SiHCl2 on Si-terminated TaSi2(10-12) with 11.8 preadsorbed Si atoms per nm², 1.53 nm² cell
functional: optB88-vdW//rev-vdW-DF2
remark: the same calculation in rev-vdW-DF2 missed its lab check on clean surfaces
formation energy (against HCl(g), SiH4(g) and H2(g)): -2.65 eV

O3* → O2* + O* on Rh(211) at an hfac precoverage of 1.7 nm⁻², 1.78 nm² cell, hfac: hexafluoroacetylacetonate
functional: RPBE//rev-vdW-DF2
remark: it may split as it lands; the layer has a lower arrangement that the search missed; the search may have missed a lower arrangement of the layer
activation barrier from the adsorbed reactant: 0.01 eV

amorphous In-Zn oxide (In:Zn = 1:2), O atom (bonded to 1 In and 3 Zn; 3.92 Å from the defect) at interstitial H (charge -1; as a hydroxyl; nearest metals Zn at 2.3 Å, In at 2.4 Å, Zn at 2.5 Å, Zn at 2.6 Å and In at 3.1 Å)
functional: LAK on r2SCAN geometries
remark: such values missed their lab check; a learned potential made the glass; it may ionize in a larger cell; metals trap two of the electrons, and in HSE06 such forms are almost never as stable as charge +1; includes a lasting rearrangement of the glass; the sign means little, as η is near 1
quadrupole coupling C_Q of ¹⁷O: 2.91 MHz

amorphous In-Ga-Zn oxide (In:Ga:Zn = 3:1:1), In atom (bonded to 6 O; 2.60 Å from the defect) at interstitial H (charge +1; as a hydroxyl; nearest metals In at 2.6 Å, Ga at 2.7 Å, In at 2.7 Å, In at 2.9 Å and In at 3.0 Å)
functional: HSE06 on r2SCAN geometries
remark: such values missed their lab check, which had only other elements; a learned potential made the glass
quadrupole coupling C_Q of ¹¹⁵In: -188 MHz

rutile SnO2 in P42/mnm, In on Sn's site, charge +1, spin 1, about C2v symmetry, nucleus: Sn with 6 O at 2.05 to 2.08 Å, 3.64 Å from the atom with the most spin, mean of 4 alike
functional: DD-PBE0 on HSE06 geometries
net spin on the atom (in its Voronoi cell): -0.001 electrons

the gas-phase protolysis Sn(CH3)3(OH) + H2O → Sn(CH3)2(OH)2 + CH4
functional: r2SCAN-D4//ωB97X-D3(BJ)
remark: the same calculation in ωB97M-V missed its lab check on activation energies
activation enthalpy at 298 K (from separated reactants, singlet path): 102.7 kJ/mol

Si40C44H60 model of a-SiC:H at 42 at% H, reaction Si-CH3 + HBr → Si-Br + CH4 of one molecule with one Si-CH3 bond, at one 1.89 Å bond picked for a low product, with the attacked Si bonded to 4 C, and the leaving C to 3 H and 1 Si at angles of 104°, 109° and 122° to the bond
functional: PBE0-D3(BJ) on r2SCAN+rVV10 geometries
remark: the glass is a bond-switching model
theoretical gap of the cell at Γ (before the molecule comes): 4.32 eV
theoretical gap of the cell at Γ (with the molecule beside it, before it reacts): 4.31 eV
theoretical gap of the cell at Γ (in the product): 4.33 eV

gaseous Cr(CO)4(PH3)⁻, doublet, anion of: tetracarbonyl(phosphine)chromium
functional: ωB97X-D3(BJ)
highest Hirshfeld spin population on one carbonyl ligand: 0.22
Hirshfeld spin population on the phosphine ligand: 0.09

an N vacancy near the interface of Al2O3 on Al0.25Ga0.75N(0001), 6.1 Å into the Al0.25Ga0.75N from interface 2, the N face, (000-1), of Al0.25Ga0.75N against Al2O3, at a site bonded to 4 Ga
functional: DFT-HSE06
remark: one site in one model; this method missed its lab check
effective correlation energy U (charge +1): 2.43 eV
effective correlation energy U (charge 0): -0.06 eV

IrO(CH2CHCHCH2)(ads) → Ir(CH2CHCHCH2)(ads) + O(ads) on the Ir(100) surface
functional: harmonic transition-state theory on optB88-vdW//rev-vdW-DF2
remark: the same calculation in rev-vdW-DF2 missed its lab check on barriers
log10 of the forward rate constant in s⁻¹ (200 °C): 5.9
log10 of the forward rate constant in s⁻¹ (300 °C): 7.1
log10 of the forward rate constant in s⁻¹ (400 °C): 7.9
log10 of the backward rate constant in s⁻¹ (300 °C, per site at unit coverages): 5.7

CaO (quicklime) in No. 225, cleavage along the (110) plane, with a stepped cut in a cell of 4.79 × 6.78 Å
functional: DFT-r2SCAN
remark: not checked against measurements
relaxed work of separation (both faces together, for the lowest structure found in r2SCAN): 2.53 J/m²

amorphous HfO2 on amorphous InGaZn4O7, O atom (bonded to 1 H at 0.98 Å, 1 Ga at 1.87 Å, 1 Zn at 2.22 Å and 1 In at 2.30 Å; bonded to the added H; 2.3 Å into the amorphous InGaZn4O7 from the interface) at a Zn vacancy with added H (charge +2; spin moment 1 μB; 2.5 Å into the amorphous InGaZn4O7 from the interface) in a stack
functional: PBEsol ΔSCF on HSE06 geometries
remark: atoms' shifts narrowly missed their lab check; one small model of the interface; includes a wider rearrangement of the stack; atoms move off their sites; the passivant doesn't stay bonded at the defect
initial-state part of the O 1s shift (relative to the same atom without the defect): 0.77 eV
final-state (screening) part of the O 1s shift (relative to the same atom without the defect): 0.70 eV

monoclinic zirconium dioxide in No. 14, Pd_Zr center, charge -3, spin 1/2, about C1 symmetry, nucleus: Zr with 7 O at 1.96 to 2.31 Å, 3.69 Å from the atom with the most spin
functional: DFT-HSE06
remark: hardly checked against measurements for such a metal; the isotropic part lacks core polarization
axial ⁹¹Zr hyperfine coupling b (A∥ = a + 2b): 0.50 MHz

near-interface H interstitial at Al2SiO5 on GaN(0001), 3.9 Å into the GaN from interface 1, the Ga face, (0001), of GaN against Al2SiO5, bonded to 1 N at charge +1, bonded to 3 Ga at charge -1
functional: DFT-r2SCAN
remark: one site in one model; a metastable level in HSE06; the H stays a proton, with its electrons on the stack's own atoms; its depth differs with its charge; the same calculation in HSE06 missed its lab check
transition level above valence band of GaN (0/-1): 1.61 eV

one Cl atom on unsupported pristine monolayer MoS2 in the 1H phase, at the transition state for passing through
functional: r2SCAN+rVV10
remark: bonds of the sheet break open; new bonds form within the sheet
theoretical gap between the filled and empty levels at Γ (in a periodic sheet of 81 atoms): 0.30 eV

Mo3Si in Pm-3n, dissolved Fe, rich limits set by the pure elements or spontaneous vacancies, ignoring other compounds
functional: RPBE on r2SCAN geometries
remark: the same calculation in r2SCAN missed its lab check; this route is in doubt
equilibrium activation energy of diffusion by Mo vacancies, from its most stable site (Mo-rich): 4.61 eV
equilibrium activation energy of diffusion by Mo vacancies, from its most stable site (Si-rich): 3.62 eV

(101)-oriented alpha-cristobalite SiO2 with 4.9 Q3 Si-OH surface sites per nm², band of the antisymmetric deformation of CH3 bonded to Al (6 modes per cell) at the reacting site after the step O-SiMe3* + [AlMe2(OiPr)]2 → O-Al2Me3(OiPr)2* + SiMe4 (earlier: SiMe3(NMe2) binds at O-H and loses NMe2 as HNMe2), 1.6 nm² cell
functional: r2SCAN+rVV10
remark: not checked against measurements; the product may have lower forms
infrared intensity (per cell, field normal to the surface): 2.6 km/mol

GaP (gallium phosphide), Co_Ga center, net spin 2 μB at charge 0 and 3 μB at charge -1
functional: DFT-HSE06
remark: depends on the cell's size; from an extrapolated curve; such barriers missed their lab check, and real ones can be far lower
classical capture barrier from the configuration-coordinate curves (hole capture at charge -1): 0.07 eV

As2Se3 (arsenic selenide) in No. 12, Li_As center, on the 4i site with 6 Se neighbours at a mean 2.68 Å, with the pure elements as reservoirs
functional: r2SCAN+rVV10 with HSE06 band edges
remark: not checked against measurements
formation energy with Fermi level in mid gap: -1.78 eV
most stable charge with Fermi level in mid gap: -2 e

InAlP2 in the P-4m2 structure with 3.12% substitution of Al by Ge (3.4×10²⁰ cm⁻³), ordered alloy, periodic array of neutral dopants, at the undoped r2SCAN lattice, no spin-orbit coupling
functional: LAK on r2SCAN geometries
remark: not checked against measurements
theoretical mean energy of the majority-spin Ge s level in the gap (above the valence band edge): 1.76 eV
theoretical bottom of the majority-spin Ge s level in the gap (above the valence band edge): 1.54 eV
theoretical top of the majority-spin Ge s level in the gap (above the valence band edge): 1.82 eV
filling of the majority-spin Ge s level in the gap: 99 %
share on Ge of the majority-spin Ge s level in the gap: 29 %

hydroxylated (-111)-oriented monoclinic HfO2 surface with 2.3 × 10¹⁴ terminal and 2.3 × 10¹⁴ bridging OH per cm², band of the bend of OH bonded to two Hf (the higher in wavenumber of 2 such; 2 modes per cell) at the reacting site after the step O-H* + MoOCl4 → O-MoOCl3* + HCl, 1.3 nm² cell
functional: rev-vdW-DF2
remark: such values missed their lab check in r2SCAN+rVV10; other bonds also changed, which the equation doesn't show; the product may have lower forms
harmonic wavenumber (intensity-weighted mean): 982 cm-1

the reaction TiCpCl3* + SiI3* → TiCpCl2* + SiClI3* on Si/Ti-terminated Ti5Si3(0001)
functional: harmonic transition-state theory on optB88-vdW//rev-vdW-DF2
remark: the same calculation in rev-vdW-DF2 missed its lab check on barriers; the program warned about an electronic state; an adsorbate's ring lies on the surface, and has nearly left its metal; an adsorbed state has a lower form, perhaps behind a barrier; a pose with a barely broken bond is lower; the path may rise further; a much lower path may exist; only an estimate, as no saddle converged; further bonds break past the saddle
log10 of the backward rate constant in s⁻¹ (300 °C, per site at unit coverages): 4.4

polar orthorhombic (Pca21) HfO2 with Be on 3.12% of the cation sites and compensating vacancies on 1.56% of the O sites, (111) film at -2% biaxial strain, one quasi-random Hf31BeO63 cell, uniform polarization reversal with oxygen crossing the cation planes, through Pbcm
functional: DFT (LDA)
remark: not checked against measurements
switching barrier: 136.8 meV per formula unit
energy of the reversed state relative to the start, with the dopants left in place: 8.5 meV per formula unit
spontaneous polarization (half the charge switched along c): 67.7 μC/cm²

β-phase ZrF4(100) with a single added ZrF4 unit, reaction Zr* + F* + NH3(g) → Zr(NH2)* + HF(g) at the added Zr atom (originally bonded to 6 F), 1.54 nm² cell
functional: ωB97M-V//r2SCAN+rVV10
remark: not checked against measurements
reaction energy of the ligand's uptake: 0.73 eV

clean GaN(10-10) surface, ordered monolayer of the alcohol C4H10O (R-OH → RO* + H*, R = butyl, H* on a surface anion), 2.43 molecules per nm², 2 per cell
functional: rev-vdW-DF2
remark: this kind of calculation missed its lab check; such changes were mostly too negative
change in work function on coating (the step in the vacuum level, with no band bending): -0.51 eV

aqueous cleavage of the Si-P bond of SiH2(OH)-PH2 (a cluster model of phosphorus-doped silicon) by OH⁻ with N(CH3)4⁺, 3 further explicit waters, etchant at 1 mol/L, its parts already together, associative path
functional: ωB97M-V/SMD//B3LYP-D4
remark: this method missed its lab check; the change with temperature is unreliable
Gibbs energy barrier at 80 °C (largest rise from the reactants or any minimum reached first): 54.9 kJ/mol
log10 of the Eyring rate per bond in s⁻¹ (80 °C, 1 mol/L of preassociated etchant): 4.7

α-AlF3(01-12) at its fivefold site, ligand transfer F* + Si(CH3)3(NMe2) → NMe2* + SiF(CH3)3, which hands NMe2 to a top Al atom (originally bonded to 5 F), 1.92 nm² cell
functional: r2SCAN+rVV10
Bader charge of the reacting F atom at the transition state: -0.92 e
Bader charge of the reacting Si atom at the transition state: 2.91 e
Bader charge of the reacting N atom at the transition state: -1.36 e

β-Si3N4(0001) with 6.0 NH2 and 6.0 NH per nm², C atom (in a molecule with no bond to the surface; bonded to 3 H and O; one of 3 alike) of intact adsorbed SiPh(OMe)3, coverage 0.67 per nm²
functional: HSE06 ΔSCF on r2SCAN+rVV10 geometries
remark: its lab check passed, but had no case like this
core-level C 1s binding energy (from the vacuum level of the adsorbate-free surface, calibrated to one measured line): 291.30 eV

CdTe (cadmium telluride), H_i–Vac_Te complex, charge -1, C2v symmetry
functional: PBEsol at r2SCAN's lattice
remark: the cell may be too small
mean distance from H to 2 Cd neighbours (for the defect's H, 64-site cell, one k-point): 1.929 Å

Ge•(Si₂Ge) dangling bond near the relaxed Si0.5Ge0.5(001)/SiO2 boundary, 1.4 Å into the Si0.5Ge0.5 from interface 1, total charge +1, reaction: Ge-H → bare Ge + H in a nearby bond
functional: DFT-HSE06
remark: one path at one site in one model; this method missed its lab check
energy of the transition state relative to the neutral passivated site alone and a hole at the valence edge of Si0.5Ge0.5: 2.18 eV
energy of the final state relative to the neutral passivated site alone and a hole at the valence edge of Si0.5Ge0.5: 1.68 eV

Nb 4-mer on Si(111) with a complete CH3 termination of one CH3 on every top Si atom, lowest heaped or upright form
functional: r2SCAN+rVV10
shortest Nb-Nb distance within the cluster: 2.49 Å
shortest distance to a surface H atom: 2.42 Å
net Bader charge on the cluster: 0.33 e
net Hirshfeld spin moment on the cluster: 0.0 μB
adhesion energy against the free cluster frozen in this shape (positive if bound): 0.83 eV

a-In-Ga-O (cation ratio In:Ga = 1:1), Ga atom (bonded to 5 O and 1 H; to 5 O without the defect; 1.73 Å from the defect) at interstitial H (charge -1; as H on metal; nearest metals Ga at 1.5 Å, Ga at 1.7 Å, Ga at 2.9 Å, In at 3.0 Å and In at 3.3 Å)
functional: LAK on r2SCAN geometries
remark: such values missed their lab check; a learned potential made the glass; usually not the lowest form at this charge
quadrupole coupling C_Q of ⁷¹Ga: -9.8 MHz